{"compound": "tetragonal Ni4(PO4)3", "space_group": "I-42d", "method": "r2SCAN+U", "volume [Å³/atom]": 10.2}
{"compound": "orthorhombic Zr3Zn2Al", "space_group": "Cmmm", "method": "r²SCAN", "volume [Å³/atom]": 18.7}
{"compound": "Rb2BrCl4", "space_group": "P21/m", "method": "r2SCAN+rVV10", "volume [Å³/atom]": 30.7}
{"compound": "BaPd5In2", "space_group": "Immm", "method": "r²SCAN", "volume [Å³/atom]": 20.7}